{"formula": "BCl3 on fluorinated cubic bixbyite In2O3(111) at 10.1 F nm⁻²", "case": "coverage 0.56 per nm², intact", "xc": "r2SCAN+rVV10", "remark": "one of several forms of this termination; a bond of the surface opens", "shortest bond from adsorbate Cl to surface In [Å]": 2.68, "shortest bond from adsorbate B to surface F [Å]": 1.41, "maximum change in B–Cl bond length upon adsorption [Å]": 0.173}